formula, space group, case, theory, density of states within about 0.2 eV of the Fermi level [states/eV per atom], spin polarisation near the Fermi level [%], largest spin moment on one atom [μB]
Fe1 Mn4 Ni4 Pt1, P4mm, "(110) surface, 4.1 Å slab", r2SCAN, 0.502, -24.98, 4.051